O vacancy near the interface of SiO2 on Si0.75Ge0.25(001) strained to Si, 5.7 Å into the amorphous SiO2 from interface 1, total charge 0, reaction: Si-Si + NH3 → Si-NH2 + H-Si / HSE06 (remark: one path at one site in one model; an end point may not be fully relaxed; may include a change elsewhere in the stack; the path dips below its start; not checked against measurements) / activation energy of the forward reaction: 1.08 eV / energy difference between final and initial states, E_f − Ei: -1.13 eV
bare Si(100), with buckled dimers (p(2×2)), Mo atom (bonded to 5 Cl) of intact adsorbed MoCl5, coverage 0.85 per nm² / r2SCAN ΔSCF on r2SCAN+rVV10 geometries (remark: not checked against measurements; may be in another magnetic state; at best metastable, as a reacted form is lower; less sure, as electrons probably drifted into a level that the hole pulls down; about the mean of a spin-split line; less sure for a transition metal in a compound) / Mo 3d5/2 binding energy shift referenced to Mo bonded to 6 C in gaseous molybdenum hexacarbonyl: -0.88 eV / final-state (screening) part of the Mo 3d5/2 shift (relative to Mo bonded to 6 C in gaseous hexacarbonylmolybdenum): -3.06 eV
amorphous Ga-Zn oxide (Ga:Zn = 1:5), O atom (bonded to 4 Zn; to 5 Zn without the defect; 1.77 Å from the defect) at interstitial H (charge +1; as a hydroxyl; nearest metals Zn at 2.5 Å, Zn at 2.5 Å, Zn at 2.6 Å, Zn at 2.8 Å and Zn at 2.9 Å) / LAK on r2SCAN geometries (remark: such values missed their lab check; a learned potential made the glass; includes a lasting rearrangement of the glass; the sign means little, as η is near 1) / ¹⁷O quadrupole coupling constant (C_Q): 3.38 MHz
8-formula-unit SrTiO3 perovskite supercell with 6 Ba substituted for Sr and 6 Zr for Ti, one quasi-random cell, stress-free, space group Cm, pseudocubic axes a ≤ b ≤ c / PBEsol on r2SCAN+rVV10 geometries (remark: not checked against measurements) / average zirconium Born charge along a: 6.26 e / site-averaged b-axis Born effective charge of zirconium: 6.26 e / avg. Zr Born effective charge (BEC, cc component): 6.08 e / average titanium Born charge along a: 6.12 e / site-averaged b-axis Born effective charge of titanium: 6.12 e / avg. Ti Born effective charge (BEC, cc component): 5.11 e